Simulation summary

Sr5CaO6 (C2/m); DFT-r2SCAN; energy above the hull (EAH): 17 meV atom⁻¹; E_coh per atom: 5.34 eV atom⁻¹; density ρ: 4.78 g/cm³
tetragonal Ni5AlSe2 (I4/mmm, tetragonal); r²SCAN+rVV10; C11: 166 GPa; C12: 39.5 GPa; C13: 30.9 GPa; C33: 60.6 GPa; C44: 23.1 GPa; C66: 85.4 GPa
tetragonal LaPtP (I41md, tetragonal); DFT-r2SCAN; EFG V_zz (La): -1.98 ×10²¹ V/m²; EFG asymmetry (La): 0.37; absolute value of the nuclear quadrupole coupling constant of lanthanum: 9.85 MHz; highest pure quadrupole resonance frequency of lanthanum: 2.08 MHz; EFG V_zz (P): -4.05 ×10²¹ V/m²; EFG asymmetry (P): 0.16
Hf2SnC (R3m); DFT-r2SCAN; optical dielectric constant (real part, 633 nm): 4.2; imaginary relative permittivity (2nk) at 633 nm: 16
tetragonal ScCrAl5 (P4/mmm, tetragonal); DFT-r2SCAN; imaginary dielectric function ε_2 (interband only) at 0.5 eV: 11; imaginary dielectric function ε_2 (interband only) at 0.75 eV: 20; imaginary dielectric function ε_2 (interband only) at 1 eV: 30; imaginary dielectric function ε_2 (interband only) at 1.25 eV: 42; imaginary dielectric function ε_2 (interband only) at 1.5 eV: 52; imaginary dielectric function ε_2 (interband only) at 2 eV: 25
tetragonal CeNF (P4/nmm, tetragonal); DFT-r2SCAN; EFG V_zz (Ce): 7.37 ×10²¹ V/m²; EFG asymmetry (Ce): 0.00; EFG V_zz (N): 0.036 ×10²¹ V/m²; EFG asymmetry (N): 0.00; absolute value of the nuclear quadrupole coupling constant of nitrogen: 0.018 MHz; highest pure quadrupole resonance frequency of nitrogen: 0.013 MHz
hexagonal Ag2NbVS4 (P-6m2, hexagonal); DFT-r2SCAN; B_0: 84 GPa
orthorhombic Ca2BiTaO6 (Cmc21, orthorhombic); DFT-r2SCAN; distance between the nearest tantalum and oxygen atoms: 1.84 Å; distance between the nearest bismuth and oxygen atoms: 2.22 Å; distance between the nearest calcium and oxygen atoms: 2.32 Å
tetragonal Fe2CoPtN (P4/mmm, tetragonal); DFT-r2SCAN; partial DOS of Fe 3d states at E_F per eV and Fe atom: 0.74; partial DOS of Co 3d states at E_F per eV and Co atom: 0.67; partial DOS of Pt 5d states at E_F per eV and Pt atom: 0.22; partial DOS of N 2p states at E_F per eV and N atom: 0.16
rhombohedral CdRuF6 (R-3, rhombohedral); r²SCAN shifted to the HSE06 gap; refractive index perpendicular to the c axis at 589 nm: 1.71; index of refraction for c-polarized light (589 nm): 1.74
LaPdCuGe2 (I-4m2); DFT-r2SCAN (remark: metallic, and in good metals electrons carry most of the heat); κ_e (Wiedemann–Franz, 300 K): 46 W m⁻¹ K⁻¹; Pugh ratio (K/G): 2.19; speed of sound (longitudinal): 4.66 km s⁻¹; transverse elastic wave velocity v_t: 2.48 km s⁻¹; average speed of sound: 2.78 km s⁻¹; Debye temperature T_D: 311 K; κ_L,min: 0.76 W m⁻¹ K⁻¹
monoclinic BaPa(PO4)2 (C2/c, monoclinic); DFT-HSE06; computed min. direct gap: 3.36 eV
monoclinic IrS4 (P21/c, monoclinic); r²SCAN+rVV10; modulus of rigidity: 23.7 GPa; Young modulus: 61.3 GPa; Poisson's ratio: 0.29; density ρ: 5.72 g/cm³; B: 37.5 GPa; A^U: 7.5
tetragonal Ti2CrIr (P4/mmm, tetragonal); DFT-r2SCAN; EFG V_zz (Ti): -0.15 ×10²¹ V/m²; EFG asymmetry (Ti): 0.00; absolute value of the nuclear quadrupole coupling constant of titanium: 0.874 MHz; highest pure quadrupole resonance frequency of titanium: 0.187 MHz; EFG V_zz (Cr): 4.11 ×10²¹ V/m²; EFG asymmetry (Cr): 0.00
monoclinic Hf2ZrNbN4 (P2/m, monoclinic); DFT-r2SCAN; modulus of rigidity: 162 GPa; Young modulus: 407 GPa; Poisson's ratio: 0.26; density ρ: 10.8 g/cm³; B: 278 GPa; A^U: 0.62
monoclinic K3Ca2UTe6 (C2/m, monoclinic); r²SCAN+rVV10; effective mass of electrons along the crystallographic a axis: 1.9 m_0; electron effective mass along b: 7.1 m_0; electron effective mass perpendicular to the ab plane: 29 m_0
hexagonal BaYGe4N7 (P63mc, hexagonal); DFT-r2SCAN; band gap pressure coefficient: 47.0 meV/GPa; computed change in band gap per unit volumetric strain: -7.39 eV; computed volume deformation potential of the minimum direct band gap: -7.39 eV; B: 157 GPa
BiB4O6(OH)3 (P-1); r²SCAN+rVV10 shifted to the HSE06 gap; E_onset (direct absorption, α = 1/μm): 6.12 eV; computed absorption threshold measured from the band-gap energy: 0.34 eV; E_onset (direct absorption, α = 10/μm): 6.26 eV; α at 589 nm (direct transitions only): 0.00 per μm; η_max of an ideal 0.5 μm thick solar cell (direct transitions only): 0.0 %
orthorhombic Na3BaSr2Sb2As (Amm2, orthorhombic); DFT-HSE06; computed VBM–CBM gap: 1.58 eV
tetragonal Ba3Sr9Al4O16F4 (P422, tetragonal); DFT-r2SCAN; Ba 5p PDOS per atom integrated over occupied states: 5.9; band center ε_5p − E_VBM of occupied Ba states: -10.87 eV; Al 3p PDOS per atom integrated over occupied states: 0.7; band center ε_3p − E_VBM of occupied Al states: -2.53 eV; O 2p PDOS per atom integrated over occupied states: 5.3; band center ε_2p − E_VBM of occupied O states: -1.57 eV
diaspore (aluminium oxide hydroxide) (Pnma, orthorhombic); DFT-r2SCAN; EFG V_zz (Al): 0.82 ×10²¹ V/m²; EFG asymmetry (Al): 0.63; absolute value of the nuclear quadrupole coupling constant of aluminum: 2.92 MHz; highest pure quadrupole resonance frequency of aluminum: 0.820 MHz; EFG V_zz (H): 2.81 ×10²¹ V/m²; EFG asymmetry (H): 0.02
CuV2F12 (P-1); r²SCAN+rVV10; distance between the nearest vanadium and fluorine atoms: 1.71 Å; distance between the nearest copper and fluorine atoms: 1.90 Å
hexagonal Ba3Fe3Se7 (P63mc, hexagonal); r²SCAN+rVV10; maximum integrated spin magnetization within an atomic sphere: 3.34 μ_B; mean spin splitting ⟨ΔE_s⟩ of the filled bands (topmost 1 eV): 0.018 eV; mean spin-splitting energy over the first 1 eV of the unoccupied bands: 0.009 eV; stabilization energy of the best altermagnetic state over the best competing magnetic state: 0.8 meV per magnetic atom
monoclinic Tl2TcI2Br4 (C2/m, monoclinic); r²SCAN+rVV10; enthalpy of formation: -0.70 eV atom⁻¹
ScNi2Si3 (I4/mmm); DFT-r2SCAN (remark: metallic, and in good metals electrons carry most of the heat); κ_e at room temperature (Wiedemann–Franz, PBEsol): 30 W m⁻¹ K⁻¹; Pugh ratio (K/G): 1.80; speed of sound (longitudinal): 7.34 km s⁻¹; transverse elastic wave velocity v_t: 4.14 km s⁻¹; average speed of sound: 4.61 km s⁻¹; Debye temperature T_D: 569 K; κ_L,min: 1.5 W m⁻¹ K⁻¹
rhombohedral MgAsSe3 (R-3, rhombohedral); r²SCAN+rVV10; density-of-states mass of conduction electrons: 2.9 m_0; 300 K effective density of conduction-band states N_C: 1.2e+20 cm^-3; energy offset of the second conduction band from the first: 0.16 eV; m_h*: 1.2 m_0; hole DOS effective mass: 4.1 m_0; effective DOS N_v (T = 300 K): 2.1e+20 cm^-3
hexagonal V3C2As (P63/mmc, hexagonal); DFT-r2SCAN; optical dielectric constant (real part, 633 nm): -8.2; imaginary relative permittivity (2nk) at 633 nm: 17
tetragonal Ba5In2Bi (I4/mcm, tetragonal); DFT-r2SCAN; Ba 5p PDOS per atom integrated over occupied states: 6.0; E_F-referenced center of mass of the occupied Ba 5p partial DOS: -14.47 eV; In 5s PDOS per atom integrated over occupied states: 1.5; E_F-referenced center of mass of the occupied In 5s partial DOS: -5.01 eV; In 5p PDOS per atom integrated over occupied states: 3.2; E_F-referenced center of mass of the occupied In 5p partial DOS: -0.96 eV
monoclinic ZnMn2Cl6 (C2/c, monoclinic); r²SCAN+U+rVV10; absolute value of the nuclear quadrupole coupling constant of manganese: 33.7 MHz; highest pure quadrupole resonance frequency of manganese: 9.55 MHz
tetragonal LaSbTe (I4/mmm, tetragonal); r²SCAN+rVV10; DOS at E_F: 0.20 per eV per atom
monoclinic Rb3La2PuS6 (C2/m, monoclinic); DFT-HSE06; computed min. direct gap: 2.87 eV
monoclinic rubidium dihydrogen orthophosphate (P21/c, monoclinic); DFT-r2SCAN; B_0: 26 GPa